{"formula": "NbO(PO4)", "sg": "Pna21", "xc": "r²SCAN", "electron Fröhlich parameter αe": 3.84, "polaron binding energy for electrons [meV]": 359, "mean longitudinal optical phonon energy [meV]": 87}